Calculated properties

Task: estimate the HSE06 result for tetragonal Zn4BeSe5 (space group #82).
Answer: computed electronic band gap 2.9 eV